DFT results

monoclinic NaSbSeS (P2/m)
functional: DFT-HSE06
remark: doubtful: the cell and its end members may not have kept one structure
mixing energy relative to NaSbSe₂ and NaSbS₂ in the R-3m structure: 11.41 meV atom⁻¹